Within PBEsol, a Se dopant on an O site (site 2 of 3) in SrVP$_{2}$O$_{8}$ (C2/m) (substitution level 1/24) is found to have a substitution energy E$_{sub}$ of 3.6 eV.